Simulation summary

Calculations on a Cl atom (in Cl3Hf; bonded to Hf; accepting an H bond from O) of the adsorbed product of the step O-H* + HfCl4 → O-HfCl3* + HCl on OH-covered β-Ga2O3(010) (terminal hydroxyl density 5.8 nm⁻², bridging hydroxyl density 5.8 nm⁻²) (coverage 0.73 per nm²) with r2SCAN ΔSCF on r2SCAN+rVV10 geometries (remark: not checked against measurements; the product may have lower forms) yield a Cl 2p3/2 CLS vs. Hf-bonded Cl in gas-phase HfCl4 of -1.94 eV, a Cl 2p3/2 binding-energy shift excluding final-state relaxation, relative to Cl bound to Hf in gaseous HfCl4 of -0.79 eV and an electronic relaxation part of the chlorine 2p3/2 XPS shift, referenced to Cl attached to Hf in HfCl4 vapour of -1.15 eV.
Calculations on the reaction CH3C(O)2N* → CH3C(O)O* + N* on Cu(111) with harmonic transition-state theory on r2SCAN+rVV10//rev-vdW-DF2 (remark: the same calculation in rev-vdW-DF2 missed its lab check on barriers) yield a log10 of the forward rate coefficient in s⁻¹ at 200 °C of 9.9, a log10 of the forward rate coefficient in s⁻¹ at 300 °C of 10.5, a log10 of the forward rate coefficient in s⁻¹ at 400 °C of 11.0 and a log10(k_rev/s⁻¹) at 300 °C, per site at unit coverages of 1.8.
With harmonic transition-state theory on optB88-vdW//rev-vdW-DF2, we obtain for CH2NH2* dissociation to CH2NH* + H* at the (10-15) surface of ruthenium (remark: the same calculation in rev-vdW-DF2 missed its lab check on barriers) a log10 of the forward rate coefficient in s⁻¹ at 200 °C of 3.5, a log10 of the forward rate coefficient in s⁻¹ at 300 °C of 5.2, a log10 of the forward rate coefficient in s⁻¹ at 400 °C of 6.4 and a log10(k_rev/s⁻¹) at 300 °C, per site at unit coverages of 1.8.
With rev-vdW-DF2//r2SCAN+rVV10, we obtain for the reaction O-Mo(NtBu)2(NMe2)* + H → O-Mo(NtBu)2(NMeCH2)* + H2 (hydrogen abstraction by a radical; following O-H* + Mo(NtBu)2(NMe2)2 → O-Mo(NtBu)2(NMe2)* + HNMe2; the grafted Mo is bonded to one O of the surface) on α-cristobalite SiO2(101) with 4.9 single silanols per nm² (1.63 nm² cell) (remark: not checked against measurements) an adsorption energy before reaction, E(adsorbed) − E(separated) of -0.09 eV, a reaction energy ΔE, separated reactants → separated products of -0.93 eV, a reaction energy ΔE, separated reactants → adsorbed products (before desorption) of -0.99 eV and an energy cost of desorbing the gaseous product from the surface of 0.05 eV.
With HSE06 on r2SCAN geometries, we obtain for an In atom (bonded to 5 O; 3.40 Å from the defect) at interstitial H (charge -1; as a hydroxyl; nearest metals Zn at 2.6 Å, In at 2.6 Å, In at 2.7 Å, Ga at 3.0 Å and In at 3.4 Å) in a-InGaZnO4 (cooling rate 270 K/ps) (remark: such values missed their lab check, which had only other elements; a learned potential made the glass; metals trap two of the electrons, and in HSE06 such forms are almost never as stable as charge +1) a ¹¹⁵In NQCC (C_Q) of -289 MHz.
Calculations on wurtzite GaN with Mg on 33.3% of the cation sites and Nb on 16.7% of the cation sites (stress-free, one quasi-random Ga24Mg16Nb8N48 cell) with r2SCAN+rVV10 (remark: not checked against measurements) yield a unit-cell edge length a of 3.300 Å and a unit-cell dimension along the c axis of 5.190 Å.
Calculations on Rh(CH2CHCH2)* dissociation to Rh(CH2CHCH)* + H* at the (211) surface of rhodium with harmonic transition-state theory on rev-vdW-DF2 (remark: this method missed its lab check on barriers) yield a log10 of the forward rate coefficient in s⁻¹ at 200 °C of 9.3, a log10 of the forward rate coefficient in s⁻¹ at 300 °C of 9.9, a log10 of the forward rate coefficient in s⁻¹ at 400 °C of 10.3 and a log10(k_rev/s⁻¹) at 300 °C, per site at unit coverages of 8.8.
Calculations on a freestanding 0.91 nm (110) film of tungsten silicide [I4/mmm, No. 139] (4 atomic layers, 300 K, current along [1-1-1]) with PBEsol + non-self-consistent spin-orbit coupling on rescaled r2SCAN geometries (remark: not checked against measurements) yield a G_ball/W of 6.55 G₀/nm, a specific ballistic conductance Gb/A of 0.559 ×10¹⁵ S/m², a ballistic conductance per unit area relative to bulk of 3.41 and a σ/σ_bulk (same constant τ) of 1.77.
Calculations on the reaction HF + Ge(OH)3(OGeH3) → GeH3(OH) + GeF(OH)3 in aqueous solution (undissociated molecules at 1 mol/L in pure water, no explicit solvent) with ωB97M-V/SMD//B3LYP-D4 (remark: checked against only a few measurements; the continuum hydrates HF too weakly) yield a reaction free energy at 25 °C of -23.3 kJ/mol and an electronic reaction energy of -16.6 kJ/mol.
Calculations on a free-standing (111) film of 5 cation layers cut from monoclinic (P21/c) Hf0.5Zr0.5O2 (Hf and Zr in alternate planes, with 1 × (O replaced by 2 Cl) on each face per 49 Å² cell) with r2SCAN+rVV10 (remark: not checked against measurements) yield an average metal–chlorine bond distance for surface Cl bonded to 2 cations of 2.65 Å, an average Bader charge of 2-fold coordinated surface Cl of -0.68 e, an average metal–oxygen bond distance for surface O bonded to 2 cations of 1.97 Å, an average Bader charge of 2-fold coordinated surface O of -1.23 e, an average metal–oxygen bond distance for surface O bonded to 3 cations of 2.15 Å and an average Bader charge of 3-fold coordinated surface O of -1.32 e.
Calculations on polar orthorhombic (Pca21) ZrO2 with Ta on 12.5% of the cation sites and N on 6.25% of the anion sites (stress-free, one quasi-random Zr28Ta4O60N4 cell) with HSE06 yield an average low-frequency dielectric constant at constant strain of 26.1, an εa at fixed strain (static, long axis) of 21.7, a constant-strain static dielectric constant, b-axis component of 27.4 and a static dielectric constant parallel to the polarization axis c at constant strain of 29.3.
Calculations on interstitial Sn in a-SiN:H with 20 at.% H (charge +3, Fermi level at mid-gap, mean over cells' lowest sites) with r²SCAN (remark: not checked against measurements; the glass is a bond-switching model; charge or spin leaves the guest in some cells; the guest binds to a flaw of the glass in some cells) yield a solution energy with respect to elemental bulk Sn of 5.61 eV and an E_sol (ref. free Sn atom) of 2.49 eV.
With r2SCAN+rVV10, we obtain for the band of the rock of CH3 bonded to N (the 3rd highest in wavenumber of 3 such; 2 modes per cell) at the reacting site after the step SiMe3(NMe2) → SiMe3* + NMe2* on clean α-Al2O3(0001) surface (1.4 nm² cell) (remark: such values missed their lab check in r2SCAN+rVV10; the product may have lower forms) a lowest harmonic normal-mode frequency within the band of 1089 1/cm and a harmonic vibrational frequency of the band's highest mode of 1113 1/cm.
Calculations on the N_{O}–H_{i} pair in baddeleyite (zirconium(IV) oxide) (charge +1, spin 1/2, on the O site with 3 Zr at a mean 2.09 Å, about C1 symmetry, nucleus: H with 1 N at 1.03 Å and 2 Zr at 2.38 to 2.45 Å, part of the defect, 1.03 Å from the atom with the most spin) with HSE06 (remark: this charge is never the stable one) yield an isotropic ¹H HFCC a_iso of -44.2 MHz, a ¹H anisotropic hyperfine constant b (A∥ = a + 2b) of 26.2 MHz, a net spin within the atom's Voronoi cell of 0.044 electrons, an integrated s spin density inside the atomic PAW sphere of -0.011 electrons and a local p-channel spin population (PAW-sphere projection) of 0.007 electrons.
Calculations on gas-phase dissociative attachment (e + InF(OH) → OH⁻ + InF) with PBE0-D3(BJ)//ωB97X-D3(BJ) (remark: not checked against measurements) yield a minimum energy thermochemically required for the reaction at 0 K of -0.09 eV.
With r²SCAN, we obtain for an O atom (neighbours Ga at 1.85 Å (which has 3 O), Ga at 1.85 Å (4 O), Zn at 2.05 Å (4 O); 2.96 Å from the defect) at an O vacancy (charge +1; the missing O was bonded to 2 Ga and 2 Zn; nearest metals Ga at 1.8 Å, Zn at 1.9 Å, Ga at 2.4 Å, Zn at 2.4 Å and Ga at 3.5 Å) in amorphous phase of In-Ga-Zn-O with 1:3:6 cation stoichiometry (remark: a learned potential made the glass; this form is never the stable one in HSE06) a local s spin magnetization inside the PAW sphere of 0.006 electrons and a l = 1 projected spin population in the atom's PAW augmentation sphere of 0.057 electrons.